DFT results

When a lone Mn ad-atom directly on GaAs(110), with no layer in between is calculated with r²SCAN+rVV10, the shortest adatom–Ga bond length at the saddle point of the hop with the lowest activation energy is 2.42 Å, the saddle-point height over the outermost atom of the clean surface, lowest-energy hopping path is 0.28 Å, the net atomic charge from Bader analysis at the saddle of the easiest hop is 0.77 e and the adatom local spin magnetic moment, magnitude, by Hirshfeld analysis at the saddle of the minimum-barrier hop is 4.62 Bohr magnetons.